First-principles data

According to r2SCAN, a La_Zr center in tetragonal ZrO2 has a lanthanum displacement from the lattice site in the +1 charge state of 0.07 angstrom.